r²SCAN predicts that unsaturated Si bond on an Si atom bonded to one Ge, one O and one Si near the interface of HfO2/SiO2 on Si0.5Ge0.5(001) with the in-plane lattice constant of Si (0.7 Å into the Si0.5Ge0.5 from interface 1, the upper (001) face of Si0.5Ge0.5 against SiO2, total charge 0, reaction: among the atoms of Si• + H2S, a step that breaks Ge-Si, Hf-S and S-H and forms Si-H and Si-S) (remark: one path at one site in one model; not checked against measurements) has an energy of the reaction-path starting point relative to the neutral dangling bond and H2S at infinite separation of -0.99 eV and an energy of the final state with respect to the neutral dangling bond plus free H2S of -0.94 eV.